First-principles data

The reaction O-H* + O-SiH(NMe2)2* → (O)2SiH(NMe2)* + HNMe2 (later ligand exchange; following O-H* + SiH(NMe2)3 → O-SiH(NMe2)2* + HNMe2; the grafted Si is bonded to one O of the surface) on (001) surface of monoclinic HfO2, hydroxylated with 7.6 bridging OH per nm² (simulation box cross-sectional area: 1.06 nm2) was studied in RPBE//r²SCAN+rVV10 (remark: r2SCAN+rVV10 missed its lab check on barriers; a higher saddle may lie on the way; a lower path may exist), where its Ea equals 0.70 eV.
Within HISS + one-dimensional multiphonon theory with HSE06 coupling, Os_Ti in rutile titania (spin magnetic moments of 3 and 2 μB in charge states +1 and 0, respectively) (remark: depends on the cell's size; from an extrapolated curve; other routes probably dominate; such values missed their lab check badly, and real capture can be far faster) is found to have a σn(T = 300 K) for direct multiphonon capture of an electron at a defect of charge +1 of 6.2e-16 cm².